First-principles data

According to HSE06 ΔSCF on r²SCAN+rVV10 geometries, a surface O atom (bonded to Hf, and to Hf of the adsorbate; 0.3 Å below the adsorbate-free surface's top heavy atom) beside the adsorbed product of the step O-H* + O-Hf(NMe2)3* → (O)2Hf(NMe2)2* + HNMe2 (earlier: Hf(NMe2)4 binds at O-H and loses NMe2 as HNMe2) on amorphous HfO2 bearing 6.7 OH groups per square nanometer (coverage 0.84 per nm²) (remark: its lab check passed, but had no case like this; one small patch, and a learned potential made the glass; the product may have lower forms) has an O 1s BE (vs. E_vac of the adsorbate-free surface, one-point calibration to experiment) of 534.07 eV and an O 1s binding energy shift relative to the substrate peak of -0.28 eV.
At the HSE06 ΔSCF on r²SCAN+rVV10 geometries level, a surface O atom (bonded to Si, and to Nb of the adsorbate; 0.5 Å below the adsorbate-free surface's top heavy atom) beside the adsorbed product of the step O-H* + O-NbF4* → (O)2NbF3* + HF (earlier: NbF5 monomer binds at O-H and loses F as HF) on amorphous SiO2 bearing 4.1 OH groups per square nanometer (coverage 0.69 per nm²) (remark: its lab check passed, but had no case like this; one small patch, and a learned potential made the glass; the surface is metastable, as it has a lower form; the product may have lower forms) shows an O 1s BE (vs. E_vac of the adsorbate-free surface, one-point calibration to experiment) of 537.52 eV and an O 1s binding energy shift relative to the substrate peak of -0.64 eV.